BiSbNi2 (P-6m2)
functional: SevenNet-l3i5 (machine-learned potential)
energy of mixing from BiNi and SbNi in the P63/mmc structure: 4.345 meV/atom

Ti2CSi (Pmn2_1), (1 0 0)-oriented surface, 8.9 Å slab
functional: DFT (PBEsol)
remark: doubtful: it includes the strain energy of another functional's geometry
surface energy: 2.36 J/m2